Calculated properties

binary-encounter-Bethe (BEB) theory on G0W0 levels//ωB97X-D3(BJ) predicts that gaseous YCl3 (name: yttrium trichloride) (remark: not checked against measurements) has an electron-impact ionisation rate coefficient for Maxwellian electrons at kT = 2 eV of 2.9e-16 m³/s, an electron-impact ionisation rate coefficient for Maxwellian electrons at kT = 3 eV of 2.9e-15 m³/s, an electron-impact ionisation rate coefficient for Maxwellian electrons at kT = 5 eV of 2.1e-14 m³/s and an electron-impact ionisation rate coefficient for Maxwellian electrons at kT = 10 eV of 1.1e-13 m³/s. binary-encounter-Bethe (BEB) theory on G0W0 levels//ωB97X-D3(BJ) predicts that gaseous SiCl3(OH) (name: trichloro(hydroxy)silane) (remark: not checked against measurements) has an electron-impact ionisation rate coefficient for Maxwellian electrons at kT = 2 eV of 1.7e-16 m³/s, an electron-impact ionisation rate coefficient for Maxwellian electrons at kT = 3 eV of 1.9e-15 m³/s, an electron-impact ionisation rate coefficient for Maxwellian electrons at kT = 5 eV of 1.5e-14 m³/s and an electron-impact ionisation rate coefficient for Maxwellian electrons at kT = 10 eV of 9e-14 m³/s. binary-encounter-Bethe (BEB) theory on G0W0 levels//ωB97X-D3(BJ) predicts that gaseous InH2Et (name: ethyldihydridoindium) (remark: not checked against measurements) has an electron-impact ionisation rate coefficient for Maxwellian electrons at kT = 2 eV of 3.5e-16 m³/s, an electron-impact ionisation rate coefficient for Maxwellian electrons at kT = 3 eV of 2.7e-15 m³/s, an electron-impact ionisation rate coefficient for Maxwellian electrons at kT = 5 eV of 1.7e-14 m³/s and an electron-impact ionisation rate coefficient for Maxwellian electrons at kT = 10 eV of 8.4e-14 m³/s. binary-encounter-Bethe (BEB) theory on G0W0 levels//ωB97X-D3(BJ) predicts that gaseous SbHBr (name: bromohydridoantimony) (remark: not checked against measurements) has an electron-impact ionisation rate coefficient for Maxwellian electrons at kT = 2 eV of 5.6e-16 m³/s, an electron-impact ionisation rate coefficient for Maxwellian electrons at kT = 3 eV of 3.9e-15 m³/s, an electron-impact ionisation rate coefficient for Maxwellian electrons at kT = 5 eV of 2.1e-14 m³/s and an electron-impact ionisation rate coefficient for Maxwellian electrons at kT = 10 eV of 9e-14 m³/s. binary-encounter-Bethe (BEB) theory on G0W0 levels//ωB97X-D3(BJ) gives gaseous TeOCl (name: chlorooxotellurium) (remark: not checked against measurements) an electron-impact ionisation rate coefficient for Maxwellian electrons at kT = 2 eV of 2.6e-16 m³/s, an electron-impact ionisation rate coefficient for Maxwellian electrons at kT = 3 eV of 2.1e-15 m³/s, an electron-impact ionisation rate coefficient for Maxwellian electrons at kT = 5 eV of 1.4e-14 m³/s and an electron-impact ionisation rate coefficient for Maxwellian electrons at kT = 10 eV of 7e-14 m³/s. binary-encounter-Bethe (BEB) theory on G0W0 levels//ωB97X-D3(BJ) gives gaseous Ru(allyl)2 (name: bis(allyl)ruthenium) (remark: not checked against measurements; a ground state's spin is unsure) an electron-impact ionisation rate coefficient for Maxwellian electrons at kT = 2 eV of 1.8e-15 m³/s, an electron-impact ionisation rate coefficient for Maxwellian electrons at kT = 3 eV of 1e-14 m³/s, an electron-impact ionisation rate coefficient for Maxwellian electrons at kT = 5 eV of 4.9e-14 m³/s and an electron-impact ionisation rate coefficient for Maxwellian electrons at kT = 10 eV of 2.1e-13 m³/s. binary-encounter-Bethe (BEB) theory on G0W0 levels//ωB97X-D3(BJ) gives gaseous SiF(OH)2 (name: fluorodihydroxosilicon) (remark: not checked against measurements) an electron-impact ionisation rate coefficient for Maxwellian electrons at kT = 2 eV of 1.3e-16 m³/s, an electron-impact ionisation rate coefficient for Maxwellian electrons at kT = 3 eV of 1e-15 m³/s, an electron-impact ionisation rate coefficient for Maxwellian electrons at kT = 5 eV of 7.4e-15 m³/s and an electron-impact ionisation rate coefficient for Maxwellian electrons at kT = 10 eV of 4.3e-14 m³/s. binary-encounter-Bethe (BEB) theory on G0W0 levels//ωB97X-D3(BJ) predicts that gaseous CrOF (name: fluorooxochromium) (remark: not checked against measurements) has an electron-impact ionisation rate coefficient for Maxwellian electrons at kT = 2 eV of 9.1e-17 m³/s, an electron-impact ionisation rate coefficient for Maxwellian electrons at kT = 3 eV of 8.5e-16 m³/s, an electron-impact ionisation rate coefficient for Maxwellian electrons at kT = 5 eV of 6.2e-15 m³/s and an electron-impact ionisation rate coefficient for Maxwellian electrons at kT = 10 eV of 3.6e-14 m³/s.